{"compound": "Al5P3Se3", "space_group": "Pmm2", "method": "HSEsol", "calculated direct band gap [eV]": 1.716}
{"compound": "CsK2P", "space_group": "Fm-3m", "method": "HSEsol", "calculated direct band gap [eV]": 1.813}
{"compound": "AlB4N5", "space_group": "I-4", "system": "(001) in-plane biaxial strain of +3%", "method": "TM", "calculated direct band gap [eV]": 5.004}
{"compound": "stannite CdCu2SiTe4", "system": "under uniaxial strain of -3% in the [100] direction, other dimensions fixed", "method": "HSE06", "calculated direct band gap [eV]": 1.369, "strain energy E_s [meV per atom]": 5.870, "tension-positive uniaxial stress [GPa]": -2.249}